Computed values

| formula | case | method | remark | result |
|---|---|---|---|---|
| low quartz (silicon dioxide) | pair made of substitutional C on the O site and a K interstitial defect (C_O–Kᵢ), charge -1, atom: C with 3 Si at 1.75 to 1.76 Å, part of the defect | HSE06 ΔSCF on r2SCAN geometries | such values missed their lab check | C 1s core-level shift with respect to C_Si in the 0 charge state -11.53 eV |
| fluorinated anatase TiO₂(101), with 10.3 F per nm² | top Ti atom (originally bonded to 4 O and 2 F) carrying 3 H (the surface has 3 F fewer), 1.16 nm² supercell | r2SCAN+rVV10 | a state may be metastable | Bader atomic charge of Ti 2.14 e; total Bader charge on the ligands -1.26 e; Δz(Ti), outward positive -0.24 Å; shortest Ti–surface bond length 1.82 Å; no. of Ti-surface bonds left 4 |